DFT results

- palmierite-type Ba3Nb2O8 (R-3m, rhombohedral), -0.5% (0001) biaxial strain: DFT-r2SCAN calculated bandgap energy 5.28 eV
- ordered Ta0.25Nb0.75P (Cm, monoclinic): revTPSS calculated bandgap energy 0.00 eV
- ordered Ba0.5Sr0.5Ge2 (P2/m, monoclinic): DFT (LDA) calculated bandgap energy 0.00 eV
- cubic K2ReCl6, uniaxially strained by +1.5% along [001]: DFT-HSE06 (remark: not the ground state) calculated bandgap energy 2.80 eV
- C4H6N4O3Se2 (P-1, triclinic): HSEsol calculated bandgap energy 4.17 eV
- Rb2AgCrI6 (P-3m1): DFT-HSE06 calculated bandgap energy 1.69 eV
- CaMg2S3 (C2/m, monoclinic): DD-r²SCANH calculated bandgap energy 4.90 eV
- LaRhH6 (R-3m, rhombohedral): DD-r²SCANH calculated bandgap energy 2.94 eV